Calculated properties

Crystal  Space group  System  Theory  Remark  Result  observed
YZrTi2P2  I4mm  -  HSE12s  -  mean density of states in a window of roughly ±0.2 eV centred on E_F 0.537 states/eV per atom  -
Ru4SnN2O  P-6m2  -  WC  doubtful: it includes the strain energy of another functional's geometry  formation enthalpy 0.3 eV per atom  -
ordered InSe0.5S0.5  P2/m  -  HSE06 hybrid DFT  -  calculated electronic band gap 2.1 eV  -
SbNO  I212121  -  PET-OMAD-S (machine-learned potential)  -  atomic volume 20 Å^3/atom  -
Ac4Se3SCl4  P-43m  -  r2SCAN meta-GGA  -  atomic volume 31 Å^3/atom  -
Ga5N2P2As  Imm2  -  EV93  doubtful  harmonic mean of the directional hole effective masses 0.256 m₀  -
KLiZnTe2  P3m1  -  DFT-LDA  -  calculated electronic band gap 0.6 eV  -
CsKTiF6 (cesium potassium titanium fluoride)  P312  -  r2SCAN meta-GGA  -  calculated density 2.834 g/cm^3; average nearest-neighbor distance 2.087 Å; a-axis lattice constant 6.255 Å; average nearest-neighbor distance at the 6-coordinate Ti site 1.877 Å  -
ordered Ga0.5Al0.5P  P21/m  -  PET-OMAD-S (machine-learned potential)  -  Voigt–Reuss–Hill shear modulus 39.29 GPa; Young's modulus (Voigt–Reuss–Hill average) 100.2 GPa; ν_H 0.275; calculated Vickers hardness (empirical relation) 5.933 GPa; longitudinal wave velocity of the polycrystalline aggregate 6.274 km/s; aggregate shear-wave velocity V_S 3.496 km/s  -
ScTi2Nb3Mo3Ga3  Cmm2  -  MS-PBEl  -  atomic volume 17 Å^3/atom  -
Sn3TeSe5  R3  (0001) plane strained biaxially by -0.75%  rVV10  without LO-TO splitting  highest Γ-point phonon frequency 214 1/cm  -
La-Cu compound LaCu4  I4/mmm  -  HSE12  -  calculated electronic band gap 0.0 eV  -
SrVZnF6  P312  -  DFT (PBEsol)  -  bulk modulus B_0 72 GPa  -
SrCa3Sb4N4  Cm  -  optB86b-vdW  doubtful: it includes the strain energy of another functional's geometry  formation enthalpy -0.7 eV per atom  -
LaAuSO2  P21  (001) plane strained biaxially by -2.4%  evGW0@r2SCAN  -  calculated direct band gap 3.327 eV  -
NaCdPS4  I-4  -  DFT (PBEsol)  -  θ_D from the mean sound velocity 129.0 K  -
SnSSe  P63mc  -  rVV10  -  calculated direct band gap 0.725 eV  -
Mn-Ni compound MnNi5  Cmmm  -  HISS  doubtful; without LO-TO splitting  highest Γ-point phonon frequency 268 1/cm  -
NiAuBi3  P21/m  -  HSE06 hybrid DFT  -  atomic volume 25 Å^3/atom  -
Mo5W  P4/mmm  on the lattice of Ta5W  r2SCAN meta-GGA  -  mean density of states in a window of roughly ±0.2 eV centred on E_F 0.552 states/eV per atom; ħω_p (directional average) 6.962 eV; in-plane Drude plasma frequency 7.000 eV; unscreened plasma frequency along c 6.884 eV; ⟨ρλ⟩ (orientational average) 8.021 10⁻¹⁶ Ω m²; basal-plane ρλ 8.016 10⁻¹⁶ Ω m²  -
face-centered cubic Au  -  -  r2SCAN meta-GGA  -  mean density of states in a window of roughly ±0.2 eV centred on E_F 0.271 states/eV per atom; mean magnitude of the group velocity on the Fermi surface 14.22 10⁵ m/s; Voigt–Reuss–Hill shear modulus 18.75 GPa; Young's modulus (Voigt–Reuss–Hill average) 54.06 GPa; c11 169.8 GPa; c12 147.5 GPa  shear modulus 27 GPa (polycrystal, pure, annealed), Young's modulus 78.5 GPa (fcc), C11 186 GPa (fcc), C12 157 GPa (single crystal, 298 K, adiabatic)
Tl2CdPbBr6 (thallium cadmium lead bromide)  R3  -  DD-PBE0  -  calculated direct band gap 4.022 eV  -
Ir2ZnAl  I4/mmm  -  BLYP  -  mean density of states in a window of roughly ±0.4 eV centred on E_F 0.323 states/eV per atom  -
HfNb4  C2/m  -  HSEsol  -  mean density of states in a window of roughly ±0.2 eV centred on E_F 1.020 states/eV per atom  -